Calculated properties

| crystal | space group | system | theory | remark | result |
|---|---|---|---|---|---|
| vanadium cadmium bromide (V$_{2}$CdBr$_{6}$) | No. 12 | - | HSE12 | not the ground state | CBM effective mass 0.42 m_e |
| Li2O | Pnma | (001) surface, 11.7 Å film | DFT (PBEsol) | - | VBM depth below vacuum 3.8 eV |